Simulation summary

beta-silicon nitride, osmium dopant on a silicon site, net spin 2 μB at charge +2 and 1 μB at charge +1 | HISS + one-dimensional multiphonon theory with HSE06 coupling (remark: the spin is unsure; such values missed their lab check badly, and real capture can be far faster) | hole capture cross-section σ_p at room temperature via direct multiphonon emission, defect charge q = +1 before capture: 4.4e-20 cm²
gallium nitride (GaN), nitrogen–gallium divacancy, net spin 1 μB at charge +1 and 0 μB at charge 0 | HSE06 + one-dimensional multiphonon theory (remark: the carrier changes its orbital on the way; other routes probably dominate; depends on where the coupling is taken; such values missed their lab check badly, and real capture can be far faster) | direct nonradiative multiphonon electron capture cross section at room temperature, initial charge state +1: 2.2e-21 cm² | direct nonradiative multiphonon electron capture cross section at T = 150 K, initial charge state +1: 4.2e-22 cm² | direct nonradiative multiphonon electron capture cross section at T = 450 K, initial charge state +1: 1.5e-20 cm² | electron capture coefficient C_n at room temperature by direct multiphonon capture, initial charge state +1: 5.7e-14 cm³/s | apparent activation energy for thermally activated electron capture, from σ_n(T) near 300 K, capture at charge +1: 0.10 eV
hafnon (hafnium silicate), hydrogen in an interstitial position, net spin 0 μB at charge +1 and 1 μB at charge 0 | r2SCAN + one-dimensional multiphonon theory with HSE06 coupling (remark: one charge is never the lowest (negative U); the carrier changes its orbital on the way; one vibration describes it poorly; such values missed their lab check badly, and real capture can be far faster) | hole capture cross-section σ_p at room temperature via direct multiphonon emission, defect charge q = 0 before capture: 3.4e-17 cm²
monoclinic hafnium oxide, selenium dopant on an oxygen site, on the O site with 3 Hf neighbours at a mean 2.08 Å, net spin 1 μB at charge +1 and 0 μB at charge 0 | HSE06 + one-dimensional multiphonon theory (remark: it has rearranged away from the named sites; one charge is never the lowest (negative U); other routes probably dominate; such values missed their lab check badly, and real capture can be far faster) | direct nonradiative multiphonon electron capture cross section at room temperature, initial charge state +1: 1.9e-24 cm² | direct nonradiative multiphonon electron capture cross section at T = 450 K, initial charge state +1: 1.7e-22 cm² | electron capture coefficient C_n at room temperature by direct multiphonon capture, initial charge state +1: 1.8e-17 cm³/s